Compound  Space group  Method  Result
Hf₂ZrC₂  R3̄m  r²SCAN  per-axis rms displacement of Hf atoms from equilibrium at 0 K 0.028 Å; per-axis rms displacement of Zr atoms from equilibrium at 0 K 0.031 Å; per-axis rms displacement of C atoms from equilibrium at 0 K 0.052 Å
Na₃FeF₆  P2₁/c  r²SCAN+U  per-axis rms displacement of Na atoms from equilibrium at 0 K 0.068 Å; per-axis rms displacement of Fe atoms from equilibrium at 0 K 0.042 Å; per-axis rms displacement of F atoms from equilibrium at 0 K 0.069 Å
6H-perovskite Ba₃DyRu₂O₉  -  r²SCAN  per-axis rms displacement of Ba atoms from equilibrium at 0 K 0.039 Å; per-axis rms displacement of Dy atoms from equilibrium at 0 K 0.029 Å; per-axis rms displacement of Ru atoms from equilibrium at 0 K 0.030 Å; per-axis rms displacement of O atoms from equilibrium at 0 K 0.061 Å
CoMn₂O₄  I4₁/amd  r²SCAN+U  per-axis rms displacement of Co atoms from equilibrium at 0 K 0.041 Å; per-axis rms displacement of Mn atoms from equilibrium at 0 K 0.038 Å; per-axis rms displacement of O atoms from equilibrium at 0 K 0.054 Å
CH₃KO₄S  P2₁/c  r²SCAN+rVV10  per-axis rms displacement of K atoms from equilibrium at 0 K 0.063 Å; per-axis rms displacement of H atoms from equilibrium at 0 K 0.164 Å; per-axis rms displacement of C atoms from equilibrium at 0 K 0.083 Å; per-axis rms displacement of O atoms from equilibrium at 0 K 0.072 Å; per-axis rms displacement of S atoms from equilibrium at 0 K 0.050 Å
kesterite Cu2ZnSnSe4  I-4  r²SCAN  per-axis rms displacement of Cu atoms from equilibrium at 0 K 0.054 Å; per-axis rms displacement of Zn atoms from equilibrium at 0 K 0.049 Å; per-axis rms displacement of Sn atoms from equilibrium at 0 K 0.039 Å; per-axis rms displacement of Se atoms from equilibrium at 0 K 0.043 Å
hexagonal Ba₃YIr₂O₉  -  r²SCAN  per-axis rms displacement of Ba atoms from equilibrium at 0 K 0.039 Å; per-axis rms displacement of Y atoms from equilibrium at 0 K 0.033 Å; per-axis rms displacement of Ir atoms from equilibrium at 0 K 0.026 Å; per-axis rms displacement of O atoms from equilibrium at 0 K 0.060 Å
CaMnSnO4  Imma  r²SCAN+U  per-axis rms displacement of Ca atoms from equilibrium at 0 K 0.047 Å; per-axis rms displacement of Mn atoms from equilibrium at 0 K 0.045 Å; per-axis rms displacement of Sn atoms from equilibrium at 0 K 0.032 Å; per-axis rms displacement of O atoms from equilibrium at 0 K 0.057 Å